{"compound": "Pb4SSe2Te", "space_group": "C2/m", "system": "uniaxially strained by -1% along [010]", "method": "GFN1-xTB (tight binding)", "E(ε) − E(0) [meV/atom]": 0.526, "axial stress under uniaxial loading (tensile positive) [GPa]": -0.643}